DFT results

According to r2SCAN+D4, a neutral Ga-on-Al antisite (site 5 of 5) in Ga2Al5PAs6 (Cm) (28-atom cell, from the pure elements) has a formation energy of 0.34 eV. According to PET-OMAD-S (machine-learned potential), a neutral H interstitial in Zr3B4 (Immm) (35-atom cell, B-rich) has a formation energy of -0.62 eV. According to PET-MAD-S 1.6 (machine-learned potential), a neutral lanthanum-site vacancy (V$_\text{La}$) (next to 4 Ga and 4 Zn) in La$_3$Zn$_2$Ga (Cmmm, No. 65) (24-atom host supercell, chemical potentials taken from the elemental phases) has a formation energy of 0.93 eV. At the SevenNet-0 (machine-learned potential) level, a neutral yttrium-on-antimony antisite defect (Y$_\text{Sb}$) in YGa$_2$Sb (P4/mmm, No. 123) (32-atom host supercell, chemical potentials taken from the elemental phases) shows a formation energy of -0.29 eV.